According to r2SCAN+rVV10 and r2SCAN, orthorhombic Mg₂CdSeS₂ (Cmc2₁) has a strongest infrared line wavenumber of 341 cm-1, a maximum IR mode intensity of 461 km/mol, a sum of IR intensities of 1904 km/mol and a highest LO frequency of the IR-active modes of 402 cm-1.
At the r2SCAN level, kesterite copper zinc germanium selenide shows a strongest infrared line wavenumber of 250 cm-1, a maximum IR mode intensity of 359 km/mol, a sum of IR intensities of 1065 km/mol and a highest LO frequency of the IR-active modes of 265 cm-1.